We ran PW6B95-D3(BJ)//ωB97X-D3(BJ) on gaseous Ni(CH3CH(CH3)O)(acac) (acac: acetylacetonate) (remark: the singlet is spin-contaminated, so the true gap may be twice this) and found that its singlet–triplet splitting E(S) − E(T) is 30.0 kJ mol⁻¹.

When H$_{2}$ adsorbed on CsCl-type RuSi(110), Ru/Si termination, H precoverage 14.4 nm⁻² (A = 0.97 nm²) is calculated with rev-vdW-DF2, the H-H bond length of the adsorbed species is 0.75 Å.

We ran B3LYP-D4/C-PCM on the first transition state in the aqueous cleavage of the Si-O bond of Si(CH3)F2-OSiH3 (a cluster model of a low-k organosilicate) by water (3 further explicit waters, in pure water, associative path; at this point: Si-O forms) and found that its Si–O distance to the leaving group is 1.630 Å, its magnitude of the imaginary frequency ν‡ is 133 cm^-1, its Si-O distance (forming bond) is 2.322 Å and its angle θ between the incipient bond and the bond to the leaving group (LG) is 83 degrees.

We ran r2SCAN-D4//ωB97X-D3(BJ) on the gas-phase oxidative addition Ir(Me-amd)(CO)2 + CH4 → IrH(Me-amd)(CH3)(CO)2 (Me-amd: N,N'-dimethylacetamidinate) (remark: the same calculation in ωB97M-V missed its lab check on activation energies) and found that its ΔH‡(298 K) relative to separated reactants on the singlet surface is 140.3 kJ mol⁻¹.

When interstitial H next to interstitial H in zinc-blende ZnS (F-43m) (charge 0, D2d symmetry, local vibrational mode: the 4th highest of 4, a hindered rotation of H2, far from harmonic, degenerate, in a phonon gap) is calculated with DFT-r2SCAN (remark: its lab check passed, but had no case like this), the ω$_{harm}$ is 228 cm^-1.

We ran HSE06 ΔSCF on r2SCAN+rVV10 geometries on a surface Zr atom (bonded to 6 O, and to Cl of the adsorbate; 1.3 Å below the adsorbate-free surface's top heavy atom; one of 4 alike) beside reacted SiMeCl3 (split into CH3Cl2Si (on O and Zr) and Cl (on Zr)) on bare monoclinic ZrO2(-111) (coverage 0.75 per nm²) (remark: its lab check passed, but had no case like this; its calibration, in a metal, may not carry over; other products may be lower; less sure for a transition metal in a compound) and found that its binding energy E$_{b}$ of the zirconium 3d5/2 level with respect to the vacuum level of the surface without adsorbates (calibrated to one measured line) is 186.85 eV.

When an As atom (bonded to 3 H, and to Hf of the surface) of intact adsorbed AsH3 on clean monoclinic HfO$_{2}$(001) surface (coverage 0.95 × 10¹⁴ cm⁻²) is calculated with r2SCAN+rVV10 (remark: the surface is metastable, as it has a lower form), the shortest As–H bond length is 1.50 Å, the longest As–H bond is 1.51 Å, the adsorbate–surface As–Hf bond length is 2.95 Å and the height z (z = 0 at the top heavy atom of the adsorbate-free surface) is 1.7 Å.

When missing In atom near the interface of an Al$_{2}$O$_{3}$ film on In$_{0.5}$Ga$_{0.5}$As(110) (7.0 Å toward the In$_{0.5}$Ga$_{0.5}$As interior from interface 2, at the lower (110) face of In$_{0.5}$Ga$_{0.5}$As against Al$_{2}$O$_{3}$, 4 As neighbour shell) is calculated with DFT-HSE06 (remark: one site in one model; one charge is only metastable; this method missed its lab check; includes rebonding), the defect transition level above the valence band of In$_{0.5}$Ga$_{0.5}$As for charge -2 → -3, without lattice relaxation after the transition is 0.92 eV, the E(q = -3, geometry of q = -2) − E(q = -3, relaxed geometry) is 0.38 eV, the defect transition level above the valence band of In$_{0.5}$Ga$_{0.5}$As for charge -3 → -2, without lattice relaxation after the transition is 0.37 eV, the E(q = -2, geometry of q = -3) − E(q = -2, relaxed geometry) is 0.17 eV and the ΔQ between the relaxed geometries of charge states -2 and -3 is 7.2 amu^½ Å.